Calculated properties

## orthorhombic perovskite calcium zirconium oxide
Boltzmann equation in the hybrid HSE06 results
off-diagonal share of the lattice thermal conductivity at 300 K in an HSE06 BTE calculation: 15.42 %
lattice thermal conductivity anisotropy ratio κ_max/κ_min at 300 K (BTE, HSE06): 1.17
HSE06-BTE phonon thermal conductivity at 300 K, minimised over all directions: 3.98 W/(m·K)
mean relative phonon linewidth at 300 K (HSE06): 2.8 %
average lattice thermal conductivity at 300 K (HSE06): 4.38 W/(m·K)
experiment: thermal conductivity = 4.6 W/(m K) (commercial dielectric ceramic grade)

## monoclinic Pb2Bi2O2S3 in C2/m, temperature: 900, bands: hse06, carriers: electrons, doping: 19
strained cells' stresses (r²SCAN+rVV10) results
longitudinal elastic stiffness given to AMSET: 81 GPa